formula  symmetry  functional  distance from palladium to the furthest atom in its first coordination sphere [Å]
intermetallic Mn3PtPdNi7  Pmmm, #47  GGA-PBEsol  2.648